Computed values

Bi$_{3}$OSr$_{5}$ (space group I4/mcm) by r2SCAN+rVV10 => absolute local spin moment on Bi including SOC 0.00 Bohr magnetons
La$_{2}$Rh$_{4}$Sb$_{3}$Ti (space group P-4m2) by DFT (r2SCAN) => absolute local spin moment on Ti including SOC 0.70 Bohr magnetons, net spin moment μ$_{S}$ from a spin-orbit calculation 1.73 μB per formula unit
KCoTaSe3 (space group P21/m) by DFT (r2SCAN) => absolute local spin moment on Co including SOC 1.58 Bohr magnetons, absolute local spin moment on Ta including SOC 0.31 Bohr magnetons
Ti2FeRhSb2 (space group R3m) by DFT (r2SCAN) => absolute local spin moment on Fe including SOC 1.93 Bohr magnetons
Na$_{3}$Pb$_{2}$S$_{6}$U (space group C2/m) by DFT (r2SCAN) => absolute local spin moment on U including SOC 1.10 Bohr magnetons
EuF$_{6}$Fr$_{2}$Rb (space group Fm-3m) by DFT (r2SCAN) => absolute local spin moment on Eu including SOC 5.84 Bohr magnetons, net spin moment μ$_{S}$ from a spin-orbit calculation 5.97 μB per formula unit
Ca$_{2}$LaNi$_{6}$Pt$_{3}$ (space group R-3m) by DFT (r2SCAN) => absolute local spin moment on Ni including SOC 0.48 Bohr magnetons, net spin moment μ$_{S}$ from a spin-orbit calculation 2.53 μB per formula unit
Ag$_{2}$GeMnTe$_{4}$ (space group Pmn2$_{1}$) by r2SCAN+rVV10 => absolute local spin moment on Mn including SOC 4.33 Bohr magnetons
CrNi$_{2}$Pt$_{3}$ (space group Cmmm) by DFT (r2SCAN) => absolute local spin moment on Ni including SOC 0.86 Bohr magnetons, absolute local spin moment on Pt including SOC 0.13 Bohr magnetons, net spin moment μ$_{S}$ from a spin-orbit calculation 1.49 μB per formula unit
Tl2VBr4F2 (space group I4/mmm) by r2SCAN+U+rVV10 => absolute local spin moment on V including SOC 0.74 Bohr magnetons
Eu$_{2}$I$_{2}$Te (space group P-3m1) by r2SCAN+rVV10 => absolute local spin moment on Eu including SOC 6.88 Bohr magnetons, net spin moment μ$_{S}$ from a spin-orbit calculation 13.96 μB per formula unit
Cl$_{6}$In$_{3}$Np (space group P2$_{1}$/c) by r2SCAN+U => absolute local spin moment on Np including SOC 3.57 Bohr magnetons, net spin moment μ$_{S}$ from a spin-orbit calculation 3.88 μB per formula unit